Simulation summary

| formula | symmetry | system | theory | result |
|---|---|---|---|---|
| CoMn4O8 | C2/m, monoclinic | (001) slab, Mn-terminated, with 4 O beneath | r2SCAN | work function Φ 3.63 eV |
| Na(H3PO4)(HSO4) | P2_1, monoclinic | - | r2SCAN+rVV10 | monolayer thickness excluding van der Waals radii 9.28 angstrom; repeat distance per layer in the bulk 8.43 angstrom; shortest interatomic distance between layers 1.58 angstrom |